Computed values

formula & symmetry & case & method & remark & lowest Γ-point phonon frequency excluding acoustic modes (imaginary reported as negative) [cm⁻¹] \\
\hline
Ge3Hf3N8 & P-6, #174 & - & MACE-MPA-0 (machine-learned potential) & - & -114.6 \\
α-Ti & P6_3/mmc, #194 & strained +3.6% in shear between [0001] and [1-100] & GFN1-xTB (tight binding) & - & 150.1 \\
NbC & P6_3/mmc, #194 & - & PET-MAD-S 1.6 (machine-learned potential) & - & 161.6 \\
B3P2As & I-4m2 & +0.5% uniaxial strain along [100] & MACE-MPA-0+D3(BJ) (machine-learned potential) & - & 192.4 \\
B2 RuAl & Pm-3m & -0.5% biaxial strain in the (111) plane & DFT-PBEsol & - & 319.1 \\
SnTiO2Se & Pmm2, #25 & - & SevenNet-0 (machine-learned potential) & - & -121.1 \\
MgHgS2 & R3m, #160 & - & DFT (LDA) & - & 43.04 \\
antiperovskite Ca3PbO & Pm-3m & +2% uniaxial strain along [110], other dimensions held & AM05 & - & 93.53 \\
ZrMoN2 & P-3m1, #164 & - & PET-OMat-S (machine-learned potential) & - & 144.9 \\
1T-PtSe2 & - & (0001) biaxial strain, ε = -4.5% & PBE+D3(BJ) & - & 168.5 \\
IrCo2Ni & P4/mmm, #123 & - & DFT-r2SCAN & doubtful & 115.6 \\
InN & F-43m & -0.8% biaxial strain in the (001) plane & DFT-PBE & - & 436.6 \\
HfZrSe4 & C2/m, #12 & - & PET-OMat-S+D3(BJ) (machine-learned potential) & - & 62.94 \\
W6HgSiSe6 & P-6, #174 & - & PET-OMAD-S (machine-learned potential) & - & -120.6 \\
SiSn & Pmma, #51 & - & DFT-PBEsol & - & -50.51 \\
Cs2RbBiF6 & Fm-3m, #225 & - & DFT (LDA) & - & -97.34 \\